First-principles data

Crystal  Symmetry  System  Method  Workfunction [eV]
ScPtGaAl (110) surface  Cmc2_1, #36  11.5 Å film  PBEsol  3.45
TaNiSi (100) surface  Pnma, #62  9.2 Å film  r²SCAN  4.89
VTa2NbC4  R3m  (11-20) surface, 4.6 Å film  r²SCAN  4.10
SrCa2Pd2 (100) surface  P4/mbm, #127  11.8 Å film  PBEsol  2.97
Ag6Al (11-20) surface  R-3, #148  3.8 Å film  r²SCAN  4.33
Nb6CN2  P-31m  (10-10) surface, 18.4 Å film  r²SCAN  3.58
V11Ir (001) surface  Immm, #71  18.7 Å film  vdW-DF-C09  4.45
W3Si4  I4/mmm  (100) surface, 7.9 Å film  r²SCAN+SOC  4.62
Ir3Cu2 (10-11) surface  R-3m, #166  6.9 Å film  r²SCAN+SOC  5.03
SnSe2 (tin diselenide)  -  P incorporated on the Se sublattice (P_Se) in a sheet, 1 in 24  r²SCAN  6.32
BaRhIrSn2  P4/nmm  (100) surface, 9.2 Å film  PBEsol  3.70
AgAuPdSn (11-20) surface  P3m1, #156  9.2 Å film  PBEsol  4.51